Computed values

crystal  space group  case  method  result
AgZnGaS₃  P1  -  DFT-HSE06  optical absorption threshold at 10 per micron 3.805 eV; spectral reflectance at 589 nm 19.21 %; real part of the complex refractive index at 589 nm 2.561; k at 589 nm 0.019; real part of the complex refractive index at 193 nm 2.705; k at 193 nm 1.382
Cs₂NiBrCl₅  I4mm  I at the Cl position (I_Cl) (site 1 of 2), 20% I-doped  EV93  optical absorption threshold at 10 per micron 1.456 eV; real part of the complex refractive index at 193 nm 1.916; k at 193 nm 0.041
Al₆AsP₅  R3  -  TASK  optical absorption threshold at 10 per micron 4.461 eV; spectral reflectance at 589 nm 20.78 %; real part of the complex refractive index at 589 nm 2.675; k at 589 nm 0.000; k at 193 nm 3.076
Ba₂SnSiS₆  C2  -  mTASK  optical absorption threshold at 10 per micron 4.205 eV; spectral reflectance at 589 nm 12.05 %; real part of the complex refractive index at 589 nm 2.064; k at 589 nm 0.000; real part of the complex refractive index at 193 nm 2.540; k at 193 nm 0.858
CuBC₄N₄  P4̄3m  -  DFT-PBEsol  optical absorption threshold at 10 per micron 3.361 eV; spectral reflectance at 589 nm 11.87 %; real part of the complex refractive index at 589 nm 2.051; k at 589 nm 0.000; real part of the complex refractive index at 193 nm 2.051; k at 193 nm 0.121
Ag3TeS3F  R3m  -  DFT-HSE06  optical absorption threshold at 10 per micron 2.958 eV; spectral reflectance at 589 nm 17.07 %; real part of the complex refractive index at 589 nm 2.408; k at 589 nm 0.000; real part of the complex refractive index at 193 nm 2.078; k at 193 nm 0.939
Rb₂CdZnF₆  Fm3̄m  -  DFT-PBEsol  optical absorption threshold at 10 per micron 5.413 eV; spectral reflectance at 589 nm 5.401 %; real part of the complex refractive index at 589 nm 1.605; k at 589 nm 0.000; real part of the complex refractive index at 193 nm 1.493; k at 193 nm 0.252
HfZrO4  Pmn21  -  r2SCANh  optical absorption threshold at 10 per micron 6.082 eV; spectral reflectance at 589 nm 15.36 %; real part of the complex refractive index at 589 nm 2.289; k at 589 nm 0.000; real part of the complex refractive index at 193 nm 3.143; k at 193 nm 0.320
Sr2MgH6  P-3m1  -  PBE0  optical absorption threshold at 10 per micron 5.219 eV; spectral reflectance at 589 nm 11.09 %; real part of the complex refractive index at 589 nm 1.999; k at 589 nm 0.000; real part of the complex refractive index at 193 nm 2.713; k at 193 nm 1.208
AlGeS3  P-31m  -  BEEF-vdW  optical absorption threshold at 10 per micron 2.652 eV; spectral reflectance at 589 nm 25.93 %; real part of the complex refractive index at 589 nm 3.075; k at 589 nm 0.015; real part of the complex refractive index at 193 nm 2.631; k at 193 nm 2.041
SiSbTe₂S  P1  -  r2SCAN+D3(BJ)  optical absorption threshold at 10 per micron 1.558 eV; spectral reflectance at 589 nm 44.71 %; real part of the complex refractive index at 589 nm 4.398; k at 589 nm 1.637; real part of the complex refractive index at 193 nm 1.521; k at 193 nm 1.950
YAgZrS₄  Imma  -  DFT-HSE06  optical absorption threshold at 10 per micron 3.071 eV; spectral reflectance at 589 nm 22.44 %; real part of the complex refractive index at 589 nm 2.797; k at 589 nm 0.093; real part of the complex refractive index at 193 nm 2.383; k at 193 nm 1.300
Mg₂Pb₃Se₃Te₂  Imm2  -  DFT-r2SCAN  optical absorption threshold at 10 per micron 1.879 eV; spectral reflectance at 589 nm 46.83 %; real part of the complex refractive index at 589 nm 5.194; k at 589 nm 0.843; real part of the complex refractive index at 193 nm 1.605; k at 193 nm 1.738
AlB₃N₂P₂  Cm  -  GW (G0W0 from PBEsol)  optical absorption threshold at 10 per micron 3.309 eV; spectral reflectance at 589 nm 21.05 %; real part of the complex refractive index at 589 nm 2.696; k at 589 nm 0.000; real part of the complex refractive index at 193 nm 2.567; k at 193 nm 1.327
ZnSbI  P2₁/m  -  PBE0  optical absorption threshold at 10 per micron 3.028 eV; spectral reflectance at 589 nm 25.62 %; real part of the complex refractive index at 589 nm 3.047; k at 589 nm 0.089; real part of the complex refractive index at 193 nm 1.955; k at 193 nm 2.078
RhAsP  P2₁/c  -  DFT-r2SCAN  optical absorption threshold at 10 per micron 1.219 eV; spectral reflectance at 589 nm 47.26 %; real part of the complex refractive index at 589 nm 4.900; k at 589 nm 1.533; real part of the complex refractive index at 193 nm 1.567; k at 193 nm 2.334
PtSiS₃  C2/m  -  sX-LDA  optical absorption threshold at 10 per micron 3.284 eV; spectral reflectance at 589 nm 22.02 %; real part of the complex refractive index at 589 nm 2.769; k at 589 nm 0.000; real part of the complex refractive index at 193 nm 2.603; k at 193 nm 1.226
Cs₂RbNa₁₅As₆  P31m  -  TASK  optical absorption threshold at 10 per micron 2.817 eV; spectral reflectance at 589 nm 17.49 %; real part of the complex refractive index at 589 nm 2.426; k at 589 nm 0.151; real part of the complex refractive index at 193 nm 1.595; k at 193 nm 1.381
Al3PAs2  I-4m2  -  r2SCAN+D3(BJ)  optical absorption threshold at 10 per micron 3.542 eV; spectral reflectance at 589 nm 26.30 %; real part of the complex refractive index at 589 nm 3.106; k at 589 nm 0.000; real part of the complex refractive index at 193 nm 1.496; k at 193 nm 2.938
La2VAsO8  I-4m2  -  DFT-PBEsol  optical absorption threshold at 10 per micron 3.851 eV; spectral reflectance at 589 nm 12.85 %; real part of the complex refractive index at 589 nm 2.117; k at 589 nm 0.000; real part of the complex refractive index at 193 nm 2.302; k at 193 nm 1.025
BaTiP₂O₈  P3̄  -  DFT-PBEsol  optical absorption threshold at 10 per micron 3.180 eV; spectral reflectance at 589 nm 13.00 %; real part of the complex refractive index at 589 nm 2.128; k at 589 nm 0.000; real part of the complex refractive index at 193 nm 1.623; k at 193 nm 0.414
Zn₂YIn₃Ge₂N₈  C2  -  TPSSh  optical absorption threshold at 10 per micron 3.001 eV; spectral reflectance at 589 nm 21.45 %; real part of the complex refractive index at 589 nm 2.673; k at 589 nm 0.347; real part of the complex refractive index at 193 nm 2.375; k at 193 nm 1.425
SrZrO3  Pnma  -  DFT-HSE06  optical absorption threshold at 10 per micron 5.789 eV; spectral reflectance at 589 nm 11.18 %; real part of the complex refractive index at 589 nm 2.005; k at 589 nm 0.000; real part of the complex refractive index at 193 nm 2.642; k at 193 nm 0.500
Cd₈Zr₃TiO₁₆  P2  -  DFT-PBEsol  optical absorption threshold at 10 per micron 3.023 eV; spectral reflectance at 589 nm 18.13 %; real part of the complex refractive index at 589 nm 2.483; k at 589 nm 0.019; real part of the complex refractive index at 193 nm 1.960; k at 193 nm 1.098